Simulation summary

[r2SCAN+rVV10] AgCd8Sb15 (C2), (13-1) surface (remark: perhaps lowered by a distortion): γ_surf = 0.49 J/m²
[DFT (r2SCAN)] monoclinic Ca1 Ge1 O5 Sn1 (C2/c), (100) surface plane: γ_surf = 0.86 J/m²
[DFT (r2SCAN)] Sr6Al7O16 (I-43d), (100) surface: γ_surf = 1.01 J/m²
[r2SCAN+U] monoclinic La1 Ni1 O6 Sr1 Ta1 (Cm), (310) surface plane (remark: perhaps lowered by a distortion): γ_surf = 1.29 J/m²
[DFT (r2SCAN)] NbMo (Pm-3m), (211) surface: γ_surf = 3.01 J/m²
[DFT (r2SCAN)] MgHgTe2 (I-42d), (100) surface: γ_surf = 0.27 J/m²
[DFT (r2SCAN)] orthorhombic bismuth chromite, (010) surface plane (remark: may be polar): γ_surf = 1.25 J/m²
[DFT (r2SCAN)] Ni3Sn-type Sc₃In, (10-13) surface plane: γ_surf = 1.34 J/m²
[DFT (r2SCAN)] tugarinovite (molybdenum(IV) oxide), (11-1) surface plane: γ_surf = 1.73 J/m²
[r2SCAN+U] triclinic Mo15 O48 W1 Y16 (P-1), (1-10) surface plane: γ_surf = 1.58 J/m²
[DFT (r2SCAN)] orthorhombic Pt3 Te2 (Cmcm), (111) surface plane: γ_surf = 0.09 J/m²
[r2SCAN+U+rVV10] triclinic Mg1 O10 V5 (P1), (102) surface plane: γ_surf = 1.00 J/m²